## barium yttrium copper oxide Ba2YCu3O8 (space group P4/mmm, No. 123), sulfur atom occupying an oxygen lattice site (site 1 of 3), 6.25% S
DFT (PBEsol) results
mean density of states in a window of roughly ±0.4 eV centred on EF: 0.552 states/eV per atom

## palladium niobium sulfide PdNb2S6, sheet
DFT (r2SCAN) results
mean density of states in a window of roughly ±0.4 eV centred on EF: 0.137 states/eV per atom